DFT results

At the r2SCAN level, an O atom (bonded to 2 In and 1 Zn at 2.06 to 2.13 Å) in a-InGaZnO (In:Ga:Zn = 2:2:1) (defect-free, quenched sample 3) (remark: such values missed their lab check; a learned potential made the glass) shows a quadrupole coupling C_Q of ¹⁷O of 6.10 MHz and a field-gradient asymmetry η of 0.29.
At the harmonic transition-state theory on r2SCAN+rVV10//rev-vdW-DF2 level, the reaction Ti(NH3)CpCl2* → Ti(HCl)(NH2)CpCl* on N/Ti-terminated TiN(100) (remark: the same calculation in rev-vdW-DF2 missed its lab check on barriers; only an estimate, as no saddle converged) shows a log10 of the forward rate constant in s⁻¹ (200 °C) of -14.3, a log10 of the forward rate constant in s⁻¹ (300 °C) of -9.3 and a log10 of the forward rate constant in s⁻¹ (400 °C) of -5.8.
At the RPBE//rev-vdW-DF2 level, the reaction cyclo[CCCHCHCH]* → CHCHCHCC* on Al-terminated RuAl(100) precovered with 5.6 Cl per nm² (1.07 nm² cell) (remark: the surface itself rearranges; the search may have missed a lower arrangement of the layer) shows a reverse activation barrier from the adsorbed product of 0.61 eV.
At the LC-ωPBE-D3(BJ)/SMD//B3LYP-D4 level, HF₂⁻-mediated Hf–O bond scission in the HfO₂ model cluster Hf(OH)₃-OHf(OH)₃ in water (1 further explicit water, etchant at 1 mol/L, a path on which the metal first binds the new group) (remark: this method missed its lab check; the metal has fewer neighbors than in many solids, so may react far more easily than its film; the metal may hold too few waters; with so few waters the separated reactants lie too high, so the etchant seems too reactive; ωB97M-V's barriers on metals are below measured ones; forms with a further bridge, which can be much lower, were left out) shows a Gibbs energy barrier at 25 °C (largest rise from the reactants or any minimum reached first) of 62.2 kJ/mol and a log10 of the Eyring rate per bond in s⁻¹ (25 °C, 1 mol/L of etchant) of 1.9.
At the ωB97X-D3(BJ) level, gaseous MoO2Cl(NH2) (name: amidochlorodioxomolybdenum) shows a zero-point energy of 0.925 eV, a lowest harmonic wavenumber of 166 cm-1 and a highest harmonic wavenumber of 3686 cm-1.
According to harmonic transition-state theory on rev-vdW-DF2, the elementary step CHC(C)O* + O* → CC(C)O* + OH* on Mo(111) (remark: this method missed its lab check on barriers) has a log10 of the forward rate constant in s⁻¹ (200 °C, per site at unit coverages) of -5.1, a log10 of the forward rate constant in s⁻¹ (300 °C, per site at unit coverages) of -1.9, a log10 of the forward rate constant in s⁻¹ (400 °C, per site at unit coverages) of 0.4 and a log10 of the backward rate constant in s⁻¹ (300 °C, per site at unit coverages) of 6.6.
According to rev-vdW-DF2//r2SCAN+rVV10, a full inhibitor layer of acetic acid (bound by AcOH + OH* → C2H3O2* + H2O) on amorphous HfO2 with 6.7 OH per nm² (1.19 nm² cell, 6.7 molecules per nm²) (remark: r2SCAN+rVV10 missed its lab check on layers' densities and losses; one patch of a glass that a learned potential made) has a mean reaction energy per molecule of -0.26 eV and a reaction energy of putting back the most weakly held molecule of 0.08 eV.
At the r2SCAN+rVV10 on rescaled rev-vdW-DF2 geometries level, one copper atom incorporated on the iridium sublattice of IrSi at 3.5 Å below the silicon-terminated (011) face (axes b < a < c) (remark: the same calculation in rev-vdW-DF2 missed its lab check on pure metals) shows a substitution energy (Cu taken from solid Cu, Ir returned to solid Ir) of 0.78 eV.
According to r2SCAN+rVV10, an unsupported 6-cation-layer slab model of the rutile (P42/mnm) SnO₂ (100) surface (2×1 cell, with 1 × (O replaced by 2 Cl) on each face per 30 Å² cell) (remark: not checked against measurements) has a spacing between cation layers 1 and 2 (counted from the surface, mean of both faces) of 2.392 Å, a spacing between cation layers 2 and 3 (counted from the surface, mean of both faces) of 2.383 Å and a spacing between cation layers 3 and 4 (counted from the surface, mean of both faces) of 2.380 Å.
According to r2SCAN, a C-on-O substitution paired with a H interstitial defect (C_O–Hᵢ) in hafnium zirconate (Pc, No. 7) (polar orthorhombic phase, Hf and Zr in alternate (001) planes, charge +1, at a 3-fold site of O, C1 symmetry) (remark: the structure may be metastable in r2SCAN) has a bond length H-C (at the defect) of 1.091 Å and a net spin moment of 0 μB.
At the HSE06 ΔSCF on r2SCAN+rVV10 geometries level, a surface Si atom (bonded to 4 Si, and to Ru of the adsorbate; 4.2 Å below the adsorbate-free surface's top heavy atom) beside reacted RuO4 (split into Ru (on Si) and 4 × O (on Si)) on Si(100)-(2×1), with one Cl on each dimer atom (coverage 0.85 per nm²) (remark: its lab check passed, but had no case like this; other products may be lower) shows a core-level Si 2p3/2 binding energy (from the vacuum level of the adsorbate-free surface, calibrated to one measured line) of 105.03 eV and a core-level Si 2p3/2 binding-energy shift (relative to the substrate's own line) of -0.04 eV.
According to HSE06 on r2SCAN geometries, an O atom (bonded to 2 In and 1 Zn; 3.10 Å from the defect) at an O vacancy holding one H (charge -1; as H on metal; the missing O was bonded to 3 In; nearest metals In at 1.9 Å, In at 2.2 Å, In at 2.4 Å, In at 2.5 Å and Ga at 3.6 Å) in a-InGaZnO (In:Ga:Zn = 5:1:6) (remark: such values missed their lab check; a learned potential made the glass; it may ionize in a larger cell; metals trap two of the electrons, and in HSE06 such forms are almost never as stable as charge +1; includes a lasting rearrangement of the glass) has a quadrupole coupling C_Q of ¹⁷O of 5.17 MHz.
According to HSE06, V_O near the Al₂O₃/Si(001) interface (0.2 Å into the amorphous Al2O3 from interface 1, the upper (001) face of Si against Al2O3) (remark: one site in one model; shallow levels aren't counted) has a stable charge across the gap of Si of 0.00 e.
According to ωB97M-V//ωB97X-D3(BJ), the gas-phase ligand exchange Rh(cod)Cp + Al(CH3)3 → Rh(CH3)(cod) + Al(CH3)2Cp (cod: 1,5-cyclooctadiene) has a Eckart tunneling factor at the highest transition state (100 °C) of 1, a Eckart tunneling factor at the highest transition state (200 °C) of 1, a Eckart tunneling factor at the highest transition state (300 °C) of 1 and a Eckart tunneling factor at the highest transition state (400 °C) of 1.
According to HSE06, a Mg-on-Si substitution paired with a vacancy on the O sublattice (Mg_Si–V_O) in α-quartz silicon(IV) oxide (P3₂21, No. 154) (charge -1, spin 1/2, about C1 symmetry, nucleus: Mg with 3 O at 1.82 to 1.85 Å, part of the defect, 3.22 Å from the atom with the most spin) (remark: the isotropic part lacks core polarization) has an isotropic ²⁵Mg hyperfine coupling a of -2.78 MHz and an axial ²⁵Mg hyperfine coupling b (A∥ = a + 2b) of -0.79 MHz.
According to ωB97M(2)//PBE0-D3(BJ), the gas-phase reaction Ge(OtBu)4 → Ge(OtBu)3 + OtBu (remark: not checked against measurements) has a bond dissociation enthalpy at 298 K of 401.7 kJ/mol.